Within the Bethe-Salpeter equation (on r²SCAN's bands, from G0W0's gap), double perovskite Ca₂ZnWO₆ (gap: G0W0) is found to have a calculated E_opt (lowest bright exciton, QP gap from G0W0) of 4.52 eV. Within the Bethe-Salpeter equation (on r²SCAN's bands, from G0W0's gap), Li₁₄P₂O₃N₆ (space group P3̄) is found to have a calculated E_opt (lowest bright exciton, QP gap from G0W0) of 5.66 eV. BaTi(PO₄)₂ (space group C2/m) (gap: G0W0) was studied in the Bethe-Salpeter equation (on r²SCAN's bands, from G0W0's gap), where its calculated E_opt (lowest bright exciton, QP gap from G0W0) equals 4.47 eV. Within the Bethe-Salpeter equation (on r²SCAN's bands, from G0W0's gap), nitronium nitrate (nitrogen pentoxide) (space group P6₃/mmc) (gap: G0W0) is found to have a calculated E_opt (lowest bright exciton, QP gap from G0W0) of 3.92 eV. CsRbBr6 (space group I422) (gap: G0W0) was studied in the Bethe-Salpeter equation (on r²SCAN's bands, from G0W0's gap), where its calculated E_opt (lowest bright exciton, QP gap from G0W0) equals 3.42 eV. Within the Bethe-Salpeter equation (on r²SCAN's bands, from G0W0's gap), monoclinic HfO2 (space group P21/c) is found to have a calculated E_opt (lowest bright exciton, QP gap from G0W0) of 5.70 eV. claudetite (arsenic(III) oxide) (space group P2₁/c) was studied in the Bethe-Salpeter equation (on r²SCAN's bands, from G0W0's gap), where its calculated E_opt (lowest bright exciton, QP gap from G0W0) equals 5.44 eV. Cs₂B₄O₇ (space group Fdd2) (gap: G0W0) was studied in the Bethe-Salpeter equation (on r²SCAN's bands, from G0W0's gap), where its calculated E_opt (lowest bright exciton, QP gap from G0W0) equals 6.39 eV. Within the Bethe-Salpeter equation (on r²SCAN's bands, from G0W0's gap), rubidium tribromide (RbBr₃) (space group Pnnm) (gap: G0W0) is found to have a calculated E_opt (lowest bright exciton, QP gap from G0W0) of 4.29 eV. Within the Bethe-Salpeter equation (on r²SCAN's bands, from G0W0's gap), Li₂MgO₂ (space group P3̄m1) (gap: G0W0) is found to have a calculated E_opt (lowest bright exciton, QP gap from G0W0) of 7.63 eV. olivine-type LiInSiO₄ was studied in the Bethe-Salpeter equation (on r²SCAN's bands, from G0W0's gap), where its calculated E_opt (lowest bright exciton, QP gap from G0W0) equals 6.04 eV. K2Be2O3 (space group I213) (gap: G0W0) was studied in the Bethe-Salpeter equation (on r²SCAN's bands, from G0W0's gap), where its calculated E_opt (lowest bright exciton, QP gap from G0W0) equals 5.16 eV. K2Si2O5 (space group Aea2) (gap: G0W0) was studied in the Bethe-Salpeter equation (on r²SCAN's bands, from G0W0's gap), where its calculated E_opt (lowest bright exciton, QP gap from G0W0) equals 6.55 eV. Within the Bethe-Salpeter equation (on r²SCAN's bands, from G0W0's gap), calcium silicon nitride (CaSiN₂) (space group Cc) (gap: G0W0) is found to have a calculated E_opt (lowest bright exciton, QP gap from G0W0) of 5.47 eV. Cs2NaInBr6 (space group Fm-3m) was studied in the Bethe-Salpeter equation (on r²SCAN's bands, from G0W0's gap), where its calculated E_opt (lowest bright exciton, QP gap from G0W0) equals 4.25 eV. calcite-type scandium borate (gap: G0W0) was studied in the Bethe-Salpeter equation (on r²SCAN's bands, from G0W0's gap), where its calculated E_opt (lowest bright exciton, QP gap from G0W0) equals 6.60 eV. RbTaB₆O₁₂ (space group R3̄) (gap: G0W0) was studied in the Bethe-Salpeter equation (on r²SCAN's bands, from G0W0's gap), where its calculated E_opt (lowest bright exciton, QP gap from G0W0) equals 5.86 eV. Ba₃SrTa₂O₉ (space group P6₃/m) was studied in the Bethe-Salpeter equation (on r²SCAN's bands, from G0W0's gap), where its calculated E_opt (lowest bright exciton, QP gap from G0W0) equals 5.32 eV. Within the Bethe-Salpeter equation (on r²SCAN's bands, from G0W0's gap), strontium hydride chloride (SrHCl) (space group P4/nmm) is found to have a calculated E_opt (lowest bright exciton, QP gap from G0W0) of 5.95 eV. Na₃LiW₂O₈ (space group P1) (gap: G0W0) was studied in the Bethe-Salpeter equation (on r²SCAN's bands, from G0W0's gap), where its calculated E_opt (lowest bright exciton, QP gap from G0W0) equals 4.70 eV. Mg₂Zn₂Ta₂O₉ (space group P3̄c1) (gap: G0W0) was studied in the Bethe-Salpeter equation (on r²SCAN's bands, from G0W0's gap), where its calculated E_opt (lowest bright exciton, QP gap from G0W0) equals 5.65 eV. CdB₂₁N₂₁ (space group P3) was studied in the Bethe-Salpeter equation (on r²SCAN's bands, from G0W0's gap), where its calculated E_opt (lowest bright exciton, QP gap from G0W0) equals 4.78 eV. NASICON-type silver titanium phosphate (gap: G0W0) was studied in the Bethe-Salpeter equation (on r²SCAN's bands, from G0W0's gap), where its calculated E_opt (lowest bright exciton, QP gap from G0W0) equals 3.77 eV. Within the Bethe-Salpeter equation (on r²SCAN's bands, from G0W0's gap), Ga₂BAs₂O₈(AsO₄) (space group C2) (gap: G0W0) is found to have a calculated E_opt (lowest bright exciton, QP gap from G0W0) of 6.62 eV.